rock-salt TiN (Fm-3m), (110) surface, 7.4 Å film / r²SCAN / work function: 2.93 eV; vs observed: TiN (Fm-3m): work function = 3.75 eV
IrAl, (110) film, about 11 Å thick, with Zr for the outermost Al / GGA-PBEsol / work function: 3.89 eV